Computed values

Within PBE+D3(BJ), SbSeBr (Pnma) is found to have a formation energy of -0.55 eV/atom.